First-principles data

## rock-salt ZrN in Fm-3m, No. 225, compare: structure
LDA against the same structure relaxed again results
energy in LDA above the lower structure in its try's report: 2 meV per atom

## B2 AuZn in Pm-3m, No. 221, compare: structure
LDA against the same structure relaxed again results
energy in LDA above the lower structure in its try's report: 11 meV per atom